Simulation summary

Bi12TiO20 [I23] by DFT (r2SCAN) -> share of the positive part of the expansion at 300 K that modes with a negative Grüneisen parameter cancel, by r2SCAN 0.00 %